Co(NO)* dissociation to Co* + NO* over Al/Co-terminated CoAl(110) / rev-vdW-DF2 (remark: the saddle has no imaginary mode on a rigid slab; an earlier saddle may be higher) / Co-O distance in the transition state (breaking bond): 2.33 Å / net Bader charge on the adsorbate in the transition state: -1.10 e / zero-point correction to the forward barrier: -0.04 eV
pristine Ru(0001), N atom (in C4H12N2Ti; bonded to 2 C and Ti, and to Ru of the surface) of the adsorbed product of the step Ti(NMe2)3* → Ti(NMe2)2* + NMe2* (earlier: Ti(NMe2)4 dissociates at its bond to NMe2), coverage = 0.99/nm2 / RPBE ΔSCF on r²SCAN+rVV10 geometries (remark: its lab check passed, but had no case like this; the product may have lower forms) / core-level N 1s binding energy (from the Fermi level, calibrated to one measured line): 398.37 eV
SiO2 on Si(001), O atom (bonded to 2 Si at 1.58 to 1.81 Å with an angle of 139°; 0.0 Å from the defect's centre; 4.0 Å into the amorphous SiO2 from the interface) at an O dangling bond (backed by one Si) (charge -1; 4.0 Å into the amorphous SiO2 from the interface) in a stack / HSE06 ΔSCF (remark: atoms' shifts narrowly missed their lab check; one small model of the interface) / core-level O 1s binding-energy shift (relative to the mean line inside the amorphous SiO2 without the defect): -2.64 eV
surface reaction Ir(CH2CHCHCH2)(ads) + O(ads) → Ir(CH2CHCCH2)(ads) + OH(ads) on Ir(211) / harmonic transition-state theory on optB88-vdW//rev-vdW-DF2 (remark: the same calculation in rev-vdW-DF2 missed its lab check on barriers) / log10 of the forward rate constant in s⁻¹ (200 °C, per site at unit coverages): -6.0 / log10 of the forward rate constant in s⁻¹ (300 °C, per site at unit coverages): -2.6 / log10 of the forward rate constant in s⁻¹ (400 °C, per site at unit coverages): -0.3 / log10 of the backward rate constant in s⁻¹ (300 °C, per site at unit coverages): 1.7
bare NiAl(110), Cl atom (bonded to Ta, and to Al of the surface; one of 4 alike) of intact adsorbed TaCl5, coverage 1.08 per nm² / r²SCAN ΔSCF on r²SCAN+rVV10 geometries (remark: not checked against measurements) / core-level Cl 2p3/2 binding-energy shift (relative to Cl bonded to Ta in gaseous TaCl5, 2.32 Å from its heavy neighbour, after adding the adsorbate-free surface's work function): -1.79 eV / initial-state part of the Cl 2p3/2 shift (relative to Cl bonded to Ta in gaseous TaCl5, 2.32 Å from its heavy neighbour, after adding the adsorbate-free surface's work function): 0.48 eV / final-state (screening) part of the Cl 2p3/2 shift (relative to Cl bonded to Ta in gaseous TaCl5, 2.32 Å from its heavy neighbour, after adding the adsorbate-free surface's work function): -2.27 eV
amorphous phase of In-Ga-Zn-O with 2:3:1 cation stoichiometry, O atom (bonded to 1 In and 2 Ga; 2.95 Å from the defect) at an O vacancy holding one H (charge -1; as H on metal; the missing O was bonded to 1 In, 2 Ga and 1 Zn; nearest metals Zn at 1.5 Å, Ga at 1.8 Å, Ga at 2.1 Å, Zn at 2.6 Å and In at 3.6 Å) / DFT-r2SCAN (remark: not checked against measurements; a learned potential made the glass; metals trap two of the electrons, and in HSE06 such forms are almost never as stable as charge +1; without the cell's charged background, about 0.2 eV higher per unit of positive charge; with the core hole its sign may differ) / initial-state O 1s binding-energy shift (relative to its element's mean in the defect-free film): -0.06 eV / initial-state O 1s binding-energy shift (relative to the same atom without the defect): -0.02 eV
OH-terminated SiO2(101) (α-cristobalite, single silanols, 4.9 OH nm⁻²), etch step (*O)GeF3 + H2O(g) → *OH + GeF3(OH)(g) (H2O breaking the last Ge-O back bond; once the site has reacted with 2 HF; Ge in place of the reacting Si atom; the site also has a dative bond to *OH), 1.63 nm² surface cell / transition-state theory on RPBE//r²SCAN+rVV10 (remark: r2SCAN+rVV10 missed its lab check on barriers; the products lie above the transition state) / log10 of the rate of crossing the barrier in s⁻¹ (from the gas at 1 Torr, per free site, 25 °C): -11.3 / log10 of the rate of crossing the barrier in s⁻¹ (from the gas at 1 Torr, per free site, 250 °C): -6.0 / log10 of the rate of crossing the barrier in s⁻¹ (from the gas at 1 Torr, per free site, 600 °C): -3.0
CdTe (F-43m, cubic), undissociated screw dislocation, Burgers vector 1/2⟨110⟩, line along ⟨110⟩, core structure: shuffle set, in the middle of a six-membered ring, dipole array with cores 23 Å apart / DFT-r2SCAN (remark: not checked against measurements) / shortest Cd-Te bond (at the core): 2.80 Å / longest Cd-Te bond (at the core): 3.01 Å
Rh (Fm-3m, cubic), vacancy-assisted lanthanum migration, on the Rh sublattice, in a pair with one Rh vacancy / optB86b-vdW on r²SCAN geometries (remark: the same calculation in r2SCAN missed its lab check on differences between solutes) / activation energy of diffusion with equilibrium vacancies: 2.91 eV / activation energy of diffusion at a fixed vacancy concentration: 0.86 eV
[In(C2HO4)(H2O)6]²⁺ complex in water, pentagonal bipyramidal, singlet, ligand bound by 1 carboxyl O, protonated at carboxyl O; ligand, in any protonation state: oxalate / B3LYP-D4/C-PCM with no outer waters / O-H bond length of the most positive H: 0.974 Å / zero-point energy: 492.5 kJ/mol / coordination number of In: 7
amorphous InGaZnO4 generated with a cooling rate of 270 K/ps, Ga atom (neighbours O at 1.81, 1.89, 2.01 and 2.15 Å; H at 1.67 Å; nearest metal Zn at 3.11 Å; 1.67 Å from the defect) at an O vacancy holding one H (charge -1; as H on metal; the missing O was bonded to 1 In and 2 Ga; nearest metals Ga at 1.7 Å, Ga at 1.8 Å, In at 2.5 Å, Ga at 3.4 Å and Zn at 3.4 Å) / LAK ΔSCF on r²SCAN geometries (remark: not checked against measurements; a learned potential made the glass; metals trap two of the electrons, and in HSE06 such forms are almost never as stable as charge +1; includes a lasting rearrangement of the glass; without the cell's charged background, about 0.2 eV higher per unit of positive charge) / core-level Ga 2p binding-energy shift (relative to its element's mean in the defect-free film): 0.09 eV
amorphous HfO2 with 6.7 OH per 100 Å² of surface, BCl3 adsorbed, 1.19 nm² supercell / HSE06-D3(BJ)//r²SCAN+rVV10 (remark: not checked against measurements; includes a surface proton's move; one patch of a glass that a learned potential made) / molecular adsorption energy (negative if bound): -2.40 eV
SnO2 (P42/mnm, tetragonal), glide by [100] on the (001) slip plane, interplanar spacing 1.60 Å at the slip plane / HSE06 on r²SCAN geometries (remark: not checked against measurements) / unstable stacking fault energy (also relaxed sideways): 4214 mJ/m²
electron-impact fragmentation of RuO2F2 gas into the cation RuOF2⁺ and the atomic anion O⁻ / PBE0-D3(BJ)//ωB97X-D3(BJ) (remark: not checked against measurements; a ground state's spin is unsure) / thermochemical threshold energy at 0 K: 12.62 eV
tricarbonyl(1,3-cyclohexadiene)ruthenium adsorbed on Si0.5Ge0.5(100)-(2×1), with one H on each dimer atom, non-dissociative adsorption, θ = 0.82 nm⁻² / r²SCAN+rVV10 (remark: one random arrangement of the alloy) / shortest nonbonded distance from adsorbate O to surface Ge: 3.41 Å
surface reaction AlH(CH3)2Cl* + TiCl3* → Al(CH3)2Cl* + TiHCl3* on the Al-terminated γ-TiAl(110) surface / harmonic transition-state theory on RPBE//rev-vdW-DF2 (remark: the barrier may be far too high, as the path may not begin at the reactant's lowest pose; the path may not begin at the reactant's pose; no saddle, as the path falls straight to the products) / log10 of the backward rate constant in s⁻¹ (300 °C, per site at unit coverages): 3.4
zinc blende BP (F-43m, cubic), arsenic substituting for boron, charge q = 0, n_def = 1×10²⁰ cm⁻³ / r²SCAN + T-matrix and Boltzmann transport (remark: this method missed its lab check; rough, as its electronic state depends on the k-points) / lattice thermal conductivity at 300 K (with only the defect's mass change): 168 W/(m K) / lattice thermal conductivity at 300 K (with only the defect's force-constant change): 172 W/(m K)
Ge–Si bond cleavage in Ge(SiH3)2(OH)-SiH3 (a cluster model of SiGe) by OH⁻ in aqueous solution, 3 additional explicit water molecules, 1 M etchant, associative pathway, not the lowest path found / LC-ωPBE-D3(BJ)/SMD//B3LYP-D4 (remark: this method missed its lab check; rough, as a constrained structure stands in for a saddle; ωB97M-V's barriers for Ge and SiGe are far above those from measured etch rates) / Gibbs energy barrier at 25 °C (largest rise from the reactants or any minimum reached first): 103.6 kJ/mol
Be2Ta3 (P4/mbm, tetragonal), (100) single crystal, transport along [001], fully diffuse surface scattering (p = 0) / r²SCAN + a Boltzmann size-effect model (remark: not checked against measurements; its bulk resistivity comes from a calculation that missed its lab check; the phonons aren't converged) / square-wire resistivity at 295 K (5 nm wide): 31.2 μΩ cm / square-wire resistivity at 295 K (10 nm wide): 26.2 μΩ cm / square-wire resistivity at 295 K (20 nm wide): 23.7 μΩ cm
amorphous phase of In-Ga-Zn-O with 5:1:6 cation stoichiometry, Zn atom (bonded to 4 O; 2.56 Å from the defect) at an O vacancy (charge +2; the missing O was bonded to 2 In and 2 Zn; nearest metals In at 2.5 Å, Zn at 2.6 Å, Zn at 2.6 Å, Zn at 2.6 Å and In at 2.7 Å) / DFT-r2SCAN (remark: not checked against measurements; a learned potential made the glass; without the cell's charged background, about 0.2 eV higher per unit of positive charge; with the core hole its sign may differ) / initial-state Zn 1s binding-energy shift (relative to its element's mean in the defect-free film): -0.06 eV / initial-state Zn 1s binding-energy shift (relative to the same atom without the defect): 0.06 eV
pair of neutral N and Cr atoms in vacuum, energies in the center-of-mass system, collision at zero impact parameter, lowest state found / scalar-relativistic CCSD(T) (remark: not checked against measurements) / distance of closest approach (at 1 eV): 1.216 Å / distance of closest approach (at 3 eV): 1.167 Å / distance of closest approach (at 10 eV): 1.057 Å / distance of closest approach (at 30 eV): 0.903 Å / distance of closest approach (at 100 eV): 0.714 Å / distance of closest approach (at 300 eV): 0.540 Å
amorphous Al2O3 with 7.2 OH per 100 Å² of surface, reaction MoCl5 → MoCl4* + Cl* at a full inhibitor layer of butylphosphonic acid (bound by BuPO3H2 + OH* → PC4H10O3* + H2O; 5.4 per nm²), 1.11 nm² supercell, gas pressure 10 Pa / transition-state theory on rev-vdW-DF2//r²SCAN+rVV10 (remark: not checked against measurements; from a constrained structure, not a true saddle; one patch of a glass that a learned potential made; the reference layer relaxed to a lower form; the slab has a lower form; with estimated vibrations) / log10 of the rate constant of the reaction from the adsorbed state in s⁻¹ (400 °C): -62.4
Co (P63/mmc, hexagonal), decohesion at a (0001) layer of arsenic atoms substituting for cobalt, As coverage 4.78 atoms nm⁻² or 1 per 4 primitive 1×1 cells of the plane, no net cell charge, cut through a 1.98 Å interlayer gap, As embedded in the bulk before separation / DFT-PBEsol / Bader charge of As: -0.16 e / shortest As-Co distance: 2.457 Å / magnetic moment of As: 0.07 μB / expansion normal to the sheet: 0.06 Å
amorphous gallium-zinc oxide (1:2 Ga:Zn), O atom (bonded to 1 Ga and 2 Zn; 3.32 Å from the defect) at an O vacancy holding one H (charge -1; as H on metal; the missing O was bonded to 4 Zn; nearest metals Zn at 1.6 Å, Zn at 1.8 Å, Zn at 1.9 Å, Zn at 2.1 Å and Zn at 2.9 Å) / DFT-r2SCAN (remark: not checked against measurements; a learned potential made the glass; it may ionize in a larger cell; metals trap two of the electrons, and in HSE06 such forms are almost never as stable as charge +1; without the cell's charged background, about 0.2 eV higher per unit of positive charge; with the core hole its sign may differ) / initial-state O 1s binding-energy shift (relative to its element's mean in the defect-free film): -0.43 eV / initial-state O 1s binding-energy shift (relative to the same atom without the defect): -0.05 eV
amorphous indium-gallium oxide (1:5 In:Ga), Ga atom (neighbours O at 1.93, 1.97, 1.98 and 2.00 Å; H at 1.62 Å; nearest metal Ga at 2.99 Å; 1.62 Å from the defect) at an O vacancy holding one H (charge -1; as H on metal; the missing O was bonded to 3 Ga; nearest metals Ga at 1.6 Å, In at 1.8 Å, Ga at 2.1 Å, Ga at 3.1 Å and Ga at 3.4 Å) / DFT-r2SCAN (remark: not checked against measurements; a learned potential made the glass; metals trap two of the electrons, and in HSE06 such forms are almost never as stable as charge +1; without the cell's charged background, about 0.2 eV higher per unit of positive charge; with the core hole its sign may differ) / initial-state Ga 1s binding-energy shift (relative to its element's mean in the defect-free film): 0.37 eV / initial-state Ga 1s binding-energy shift (relative to the same atom without the defect): 0.03 eV
gas-phase reaction CdBr → Cd + Br / a collision-limit estimate on ωB97M-V//PBE0-D3(BJ) (remark: not checked against measurements) / log10 of an upper bound on the high-pressure rate constant in s⁻¹ (200 °C): -2.4 / log10 of an upper bound on the high-pressure rate constant in s⁻¹ (300 °C): 0.4 / log10 of an upper bound on the high-pressure rate constant in s⁻¹ (400 °C): 2.4
H_i near the a-HfO2/a-SiO2 interface, host a-HfO2, depth from interface 2: 5.5 Å, bonded neighbors: 1 O at q = +2, 3 Hf at q = -1 / DFT-HSE06 (remark: one site in one model; a charge may be bound only by the small cell; this method missed its lab check) / isotropic O-17 hyperfine coupling of the atom with the most spin (charge state +2): -78.4 MHz
gaseous SiF3(NHMe), name: trifluoro(methylamino)silane / ωB97M-V without VV10//ωB97X-D3(BJ) / dipole moment: 2.99 D
gas-phase dissociative ionization e⁻ + Nb(O)Me2 → NbMe2 + O⁺ + 2 e⁻ / CCSD(T)//ωB97X-D3(BJ) (remark: not checked against measurements; a large triples correction) / thermochemical threshold energy at 0 K: 21.43 eV
beta-Si3N4, magnesium-oxygen pair (Mg_{Si}–O_{N}), most favourable atomic arrangement for each defect charge / DFT-HSE06 (remark: the supercell may bias an open shell's anisotropy; a charge isn't stable at this strain; not checked against measurements) / transition level above the valence band top at -2% biaxial strain in the (001) plane (+1/0): -0.004 eV
single O atom on a freestanding h-BN monolayer with one B vacancy / RPBE-D3(0) on r²SCAN+rVV10 geometries (remark: r2SCAN+rVV10 missed the one such barrier measured; a lower path may be missing; partly strain, at r2SCAN+rVV10's lattice constant) / energy relative to the free atom (at the transition state for passing through): -4.67 eV / energy relative to ½ O2 (at the transition state for passing through): -1.79 eV / energy relative to an adatom on the pristine sheet (at the transition state for passing through): -3.06 eV
Mo2C (Pbcn, orthorhombic), hydrogen interstitial migration, at the highest-energy saddle point for 3D diffusion, H coordinated by 4 Mo and 3 C / DFT-r2SCAN (remark: rough, from a coarse k-mesh) / relaxation volume: 2.9 Å³